Calculated properties

According to HSE06+SOC, conduction electrons in Cs<sub>3</sub>IO<sub>5</sub> (Cmcm, no. 63) has a Seebeck coefficient at 900 K (doping 1e+18 per cm³) of -566 μV/K, a Seebeck coefficient at 900 K (doping 1e+19 per cm³) of -368 μV/K, a Seebeck coefficient at 900 K (doping 1e+20 per cm³) of -184 μV/K and a Seebeck coefficient at 900 K (doping 1e+21 per cm³) of -61 μV/K.
At the r²SCAN+SOC level, holes in Tl<sub>2</sub>SiSe<sub>3</sub> (P-1, no. 2) shows a Seebeck coefficient at 900 K (doping 1e+18 per cm³) of 707 μV/K, a Seebeck coefficient at 900 K (doping 1e+19 per cm³) of 509 μV/K, a Seebeck coefficient at 900 K (doping 1e+20 per cm³) of 313 μV/K and a Seebeck coefficient at 900 K (doping 1e+21 per cm³) of 131 μV/K.
At the HSE06+SOC level, holes in Ba<sub>3</sub>La<sub>4</sub>O<sub>9</sub> (R3, no. 146) shows a Seebeck coefficient at 900 K (doping 1e+18 per cm³) of 795 μV/K, a Seebeck coefficient at 900 K (doping 1e+19 per cm³) of 597 μV/K, a Seebeck coefficient at 900 K (doping 1e+20 per cm³) of 398 μV/K and a Seebeck coefficient at 900 K (doping 1e+21 per cm³) of 200 μV/K.
According to HSE06+SOC, holes in Mg<sub>2</sub>CdSeS<sub>2</sub> (Cmc2<sub>1</sub>, no. 36) has a Seebeck coefficient at 900 K (doping 1e+18 per cm³) of 783 μV/K, a Seebeck coefficient at 900 K (doping 1e+19 per cm³) of 584 μV/K, a Seebeck coefficient at 900 K (doping 1e+20 per cm³) of 388 μV/K and a Seebeck coefficient at 900 K (doping 1e+21 per cm³) of 202 μV/K.
According to r²SCAN+SOC, conduction electrons in PtSe<sub>4</sub> (P2<sub>1</sub>/c, no. 14) (remark: The undoped crystal's own electrons and holes change the coefficient by 10 μV/K or more up to 10²¹ per cm³ at 300 K, up to 10²¹ at 600 K and up to 10²¹ at 900 K, and the second set's often at heavier doping and lower temperature too. Those values hang on the overlap, and on giving electrons and holes the same relaxation time. r2SCAN can close a real gap. HSE06 gives these bands no gap) has a Seebeck coefficient at 900 K (doping 1e+18 per cm³) of -13 μV/K, a Seebeck coefficient at 900 K (doping 1e+19 per cm³) of -13 μV/K, a Seebeck coefficient at 900 K (doping 1e+20 per cm³) of -16 μV/K and a Seebeck coefficient at 900 K (doping 1e+21 per cm³) of -33 μV/K.
According to r²SCAN+SOC, electrons in K2AlF5 (P4/mmm) has a Seebeck coefficient at 900 K (doping 1e+18 per cm³) of -580 μV/K, a Seebeck coefficient at 900 K (doping 1e+19 per cm³) of -383 μV/K and a Seebeck coefficient at 900 K (doping 1e+20 per cm³) of -194 μV/K.
According to r²SCAN+SOC, holes in Ba2Ca2P2O (I4/mmm) (remark: The undoped crystal's own electrons and holes change the coefficient by 10 μV/K or more up to 10¹⁸ per cm³ at 900 K, and the second set's often at heavier doping and lower temperature too. Those values hang on the gap, and on giving electrons and holes the same relaxation time. r2SCAN usually makes a gap too narrow. HSE06 gives these bands a gap of 1.09 eV) has a Seebeck coefficient at 900 K (doping 1e+18 per cm³) of 327 μV/K, a Seebeck coefficient at 900 K (doping 1e+19 per cm³) of 429 μV/K, a Seebeck coefficient at 900 K (doping 1e+20 per cm³) of 250 μV/K and a Seebeck coefficient at 900 K (doping 1e+21 per cm³) of 124 μV/K.
At the r²SCAN+SOC level, conduction electrons in TeSO<sub>5</sub> (P-1, no. 2) (remark: The electrons are so heavy that they may hop rather than move in bands, which the calculation assumes) shows a Seebeck coefficient at 900 K (doping 1e+18 per cm³) of -743 μV/K, a Seebeck coefficient at 900 K (doping 1e+19 per cm³) of -544 μV/K, a Seebeck coefficient at 900 K (doping 1e+20 per cm³) of -345 μV/K and a Seebeck coefficient at 900 K (doping 1e+21 per cm³) of -141 μV/K.
According to r²SCAN+SOC, holes in SrGaSn (P6<sub>3</sub>/mmc, no. 194) (remark: The undoped crystal's own electrons and holes change the coefficient by 10 μV/K or more up to 10²¹ per cm³ at 300 K, up to 10²¹ at 600 K and up to 10²¹ at 900 K, and the second set's often at heavier doping and lower temperature too. Those values, of which some even have their sign reversed, hang on the overlap, and on giving electrons and holes the same relaxation time. r2SCAN can close a real gap. HSE06 gives these bands no gap) has a Seebeck coefficient at 900 K (doping 1e+18 per cm³) of -35 μV/K, a Seebeck coefficient at 900 K (doping 1e+19 per cm³) of -35 μV/K, a Seebeck coefficient at 900 K (doping 1e+20 per cm³) of -33 μV/K and a Seebeck coefficient at 900 K (doping 1e+21 per cm³) of -9 μV/K.
According to r²SCAN+SOC, conduction electrons in LiReO<sub>2</sub>F<sub>4</sub> (P-42<sub>1</sub>m, no. 113) (remark: The electrons are so heavy that they may hop rather than move in bands, which the calculation assumes) has a Seebeck coefficient at 900 K (doping 1e+18 per cm³) of -875 μV/K, a Seebeck coefficient at 900 K (doping 1e+19 per cm³) of -676 μV/K, a Seebeck coefficient at 900 K (doping 1e+20 per cm³) of -478 μV/K and a Seebeck coefficient at 900 K (doping 1e+21 per cm³) of -277 μV/K.
At the r²SCAN+SOC level, conduction electrons in InSe<sub>3</sub> (P1, no. 1) (remark: The undoped crystal's own electrons and holes change the coefficient by 10 μV/K or more up to 10¹⁸ per cm³ at 900 K, and the second set's often at heavier doping and lower temperature too. Those values hang on the gap, and on giving electrons and holes the same relaxation time. r2SCAN usually makes a gap too narrow. HSE06 gives these bands a gap of 1.40 eV) shows a Seebeck coefficient at 900 K (doping 1e+18 per cm³) of -468 μV/K, a Seebeck coefficient at 900 K (doping 1e+19 per cm³) of -423 μV/K, a Seebeck coefficient at 900 K (doping 1e+20 per cm³) of -235 μV/K and a Seebeck coefficient at 900 K (doping 1e+21 per cm³) of -73 μV/K.
According to HSE06+SOC, holes in NbO<sub>2</sub> (I4<sub>1</sub>/a, no. 88) has a Seebeck coefficient at 900 K (doping 1e+18 per cm³) of 389 μV/K, a Seebeck coefficient at 900 K (doping 1e+19 per cm³) of 635 μV/K, a Seebeck coefficient at 900 K (doping 1e+20 per cm³) of 444 μV/K and a Seebeck coefficient at 900 K (doping 1e+21 per cm³) of 247 μV/K.